First-principles data

CaScO2Cl (space group C2/m) by HSE06 => V/N 17.5 A^3/atom
CsLiSO₄ (lithium cesium sulfate) (space group F4̄3m) by HSE06 => calculated smallest valence-to-conduction band separation at the same k-point 7.03 eV, mass density 3.26 g cm⁻³, energy above the convex hull of competing phases 9 meV/atom
Zn₄AlP (space group F4̄3m) by HSE06 => formation energy per atom 0.32 eV/atom
Re₂NiOs (space group Cmcm) by r2SCAN => calculated E_gap 0.00 eV
Ta₃C₂N (space group P6₃mc) by r2SCAN => formation energy per atom -0.81 eV/atom
KNa₃Cl₄ (space group Pm3̄m) by r2SCAN+rVV10 => V/N 24.3 A^3/atom
BeAl₂O₄ (beryllium aluminum oxide) (space group Fd3̄m) by r2SCAN => mass density 3.71 g cm⁻³, energy above the convex hull of competing phases 54 meV/atom, cohesive energy 6.37 eV/atom [experiment: BeAl2O4 (chrysoberyl, Pnma): density = 3.76 g/cm³ (298 K)]
NaMgAs (space group Pnma) by DD-RSH-CAM with spin-orbit coupling => calculated difference between the lowest direct and fundamental band gaps (E_dir − Eg) in DD-RSH-CAM 0.00 eV